Compound; Symmetry; System; Method; Remark; Result
gaseous Pt(CO)2(NMe3)⁻; -; doublet, in loosely held pieces, anion of: dicarbonyl(trimethylamine)platinum; ωB97X-D3(BJ); -; ZPE 3.703 eV
m-HfO2; -; Ag_Hf defect, charge +2, spin 1/2, about C1 symmetry, nucleus: O with 1 Ag at 2.07 Å and 3 Hf at 2.17 to 2.36 Å, 2.71 Å from the atom with the most spin; HSE; -; "¹⁷O A_iso -5.26 MHz; ¹⁷O anisotropic hfi parameter (A∥ − a)/2 -5.42 MHz; ¹⁷O quadrupolar coupling constant CQ -7.60 MHz; quadrupolar asymmetry parameter ηQ 0.20; net unpaired spin inside the atomic Voronoi polyhedron 0.034 electrons; Ns↑ − Ns↓ in the atom's PAW sphere 0.001 electrons"
bare β-Si3N4(0001); -; C atom (bonded to H and 2 C, and to Si of the surface) of intact adsorbed hexafluoroacetylacetone (enol), coverage 0.67 per nm²; r2SCAN+rVV10; "the surface is metastable, as it has a lower form; at best metastable, as a reacted form is lower"; "C–H bond length 1.09 Å; shortest C–C bond length 1.56 Å; longest C-C bond distance 1.57 Å; adsorbate–surface C–Si bond length 1.89 Å; height above the topmost non-hydrogen atom of the adsorbate-free surface 1.1 Å"
the reaction Mo(NH)(PF3)2* → Mo(NH)(PF3)* + PF3* on Mo/N-terminated β-Mo2N(001); -; -; r2SCAN+rVV10//rev-vdW-DF2; "the same calculation in rev-vdW-DF2 missed its lab check; only an estimate, as no saddle converged"; energy barrier for the surface reaction from the adsorbed initial state 0.51 eV
interstitial O near the interface of SiO2 on the polar faces of Al0.25Ga0.75N; -; 0.4 Å into the amorphous SiO2 from interface 2, the N face, (000-1), of Al0.25Ga0.75N against SiO2, bonded to 1 N + 1 Si at charge +1, bonded to 1 Al + 1 Ga + 1 Si at charge -2; HISS; "one site in one model; includes a wider rearrangement of the stack; the same calculation in HSE06 missed its lab check"; Et − Ev (+1/0), Al0.25Ga0.75N 0.99 eV
C at the Σ5 (310)[001] symmetric tilt grain boundary in bcc W; -; interstitial site, solute coverage 3.15 atoms/nm²; PBEsol + Landauer transport; "the same calculation in r2SCAN missed its lab check on pure metals' clean boundaries; the solute changed the boundary's structure; may not be converged"; "impurity-induced excess boundary resistance (resistance × area) 0.42 fΩ m²; specific resistance 1.45 fΩ m²; average reflection probability R 58.0 %; Landauer–Büttiker conductance per unit area 0.3998 ×10¹⁵ S/m²"
AlN(0001), with three F for every four top Al atoms; -; "C atom (in C2H5Zn; bonded to 3 H and C) of reacted ZnEt2 (split into C2H5Zn (on F) and C2H5 (on Al)), coverage 1.00 per nm²"; HSE06 ΔSCF on r2SCAN+rVV10 geometries; "not checked against measurements; the slab has an unscreened polarization field; other products may be lower"; C 1s chemical shift with respect to C bonded to 3 H and C in diethylzinc vapor -0.98 eV
amorphous In-Ga-Zn oxide (In:Ga:Zn = 1:3:6); -; "Zn atom (with a share of the trapped electrons; neighbours O at 1.99, 2.04 and 2.09 Å; nearest metal Ga at 2.36 Å; 4.92 Å from the defect) at interstitial H (charge -1; as a hydroxyl; nearest metals Zn at 2.4 Å, Ga at 2.4 Å, Ga at 2.6 Å, Ga at 2.8 Å and Zn at 3.1 Å)"; r²SCAN; "a learned potential made the glass; metals trap two of the electrons, and in HSE06 such forms are almost never as stable as charge +1"; excess s-electron population in the atomic sphere over that of the same atom in the absence of the defect 0.09
breaking of the Si-N bond by HF2⁻(aq) in SiN_x modeled as the cluster Si(OH)3-NH2; -; no extra explicit waters, [etchant] = 1 mol/L, by an associative mechanism; r2SCAN-D4/SMD//B3LYP-D4; "this method missed its lab check; with so few waters the barrier may be far off; ωB97M-V's Si-N barriers are far below those from measured etch rates"; "Gibbs free energy of activation ΔG‡ at 25 °C for the greatest climb from the reactants or any previously reached minimum 57.3 kJ/mol; log10 of the Eyring rate constant per bond (s⁻¹) at 25 °C and 1 M etchant 2.8"
Ti3SiC2; P63/mmc; O_i migration, host C pushed off its site and replaced by O in the relaxed initial state; PBEsol on rescaled r2SCAN geometries; "not checked against measurements; the lowest interstitial has a host atom off its site, which may take a high barrier to reach; reaching this path from the most stable site may cost more"; "3D migration energy barrier Em without zero-point correction 5.09 eV; ZPE-corrected 3D migration barrier (ZPE from r2SCAN) 5.10 eV"
additional Cl atom in a-Ta75Si25; -; in one cell, at the highest saddle of the easiest endless path, with nearby atoms Ta 2.33, Ta 2.34, Ta 2.40, Ta 2.41, Ta 2.95 Å away; r²SCAN; a learned potential made the glass; "Cl net atomic charge (Bader partitioning) -0.96 e; partial atomic volume Ω_Cl (rough estimate) 21.5 Å3; Δr_max over all host atoms (found for Ta) 1.12 Å"
EtOH adsorbed on GaN(0001), with three Cl for every four top Ga atoms; -; molecular adsorption, coverage 0.95 nm⁻²; HSE06-D3//r2SCAN+rVV10; "not checked against measurements; the slab has an unscreened polarization field; a bond of the surface opens"; ΔE_ads (negative means binding) -0.80 eV
otherwise clean InN(11-20) surface; -; "reaction H2(g) + CH3* → H* + CH4(g) (exchange with a surface group; the molecule's H atom bonds to the surface group's C atom, and the rest of the molecule stays on the surface) at a surface In atom, co-adsorbed H on an adjacent N, slab supercell with 1.40 nm² surface area per side"; RPBE//r2SCAN+rVV10; not checked against measurements; "activation energy with respect to the adsorbed reactant 1.31 eV; ΔE‡ measured from the infinitely separated reactants 1.40 eV; ΔE‡_rev (adsorbed products) 1.39 eV; overall energy barrier including desorption (largest rise from any state to a later one) 1.40 eV"
amorphous In-Ga-Zn-O (In:Ga:Zn = 5:1:6); -; "O atom (of a hydroxyl; neighbours In at 2.19 Å (which has 5 O), In at 2.19 Å (6 O), In at 2.25 Å (5 O); H at 0.969 Å; 0.97 Å from the defect) at interstitial H (charge +1; as a hydroxyl; nearest metals In at 2.5 Å, In at 2.6 Å, In at 2.7 Å, Ga at 2.7 Å and Zn at 3.0 Å), 1 eV smearing, energy calibration from the experimental ZnO peak position"; r2SCAN with half a core hole; "not checked against measurements; a learned potential made the glass"; "O K-edge XANES peak height (absolute cross section, peak 1 of 3) 1.33 Mb; O K-edge absorption cross section at the 2nd of 3 peaks 1.01 Mb; σ_peak (O K-edge XAS, peak 3 of 3) 1.09 Mb"
MgO; -; Li_Mg defect, charge +1, spin 1, about Cs symmetry, nucleus: O with 5 Mg at 2.12 to 2.23 Å and 1 Li at 2.31 Å, with the most spin, mean of 2 alike; DD-PBE0 on HSE06 geometries; HSE06, which gave the structure, may spread the hole too far; "¹⁷O A_iso -21.5 MHz; ¹⁷O anisotropic hfi parameter (A∥ − a)/2 -55.0 MHz; ¹⁷O quadrupolar coupling constant CQ -14.5 MHz; net unpaired spin inside the atomic Voronoi polyhedron 0.732 electrons"
amorphous In-Ga-O with In:Ga = 2:1; -; "O atom (bonded to 1 In and 2 Ga; 2.71 Å from the defect) at interstitial H (charge -1; as a hydroxyl; nearest metals In at 2.6 Å, In at 2.6 Å, In at 2.6 Å, Ga at 2.8 Å and In at 2.9 Å)"; r²SCAN; "such values missed their lab check; a learned potential made the glass; it may ionize in a larger cell; metals trap two of the electrons, and in HSE06 such forms are almost never as stable as charge +1"; "¹⁷O NMR quadrupolar coupling parameter C_Q 4.58 MHz; ηQ 0.51"